Pb$_{3}$O$_{4}$ (red lead) (space group Pbam) by HSE → theoretical energy gap 1.87 eV [experimental value: Pb3O4 (red lead, P42/mbc): band gap 2.25 eV]
Ba3Sc2O6 (space group I4/mmm), (001) surface by r²SCAN → E$_{surf}$ 0.56 J m-2